First-principles data

When a surface Ir atom (bonded to 9 Ir, and to N of the adsorbate; 1.0 Å below the adsorbate-free surface's top heavy atom) beside intact adsorbed NO on Ir(111)-(2×2) with 0.25 ML of O in fcc sites (coverage 0.98 per nm²) is calculated with PBEsol ΔSCF on r2SCAN+rVV10 geometries, the core-level Ir 4f7/2 binding energy (from the Fermi level, calibrated to one measured line) is 61.58 eV and the core-level Ir 4f7/2 binding-energy shift (relative to the substrate's own line) is 0.77 eV.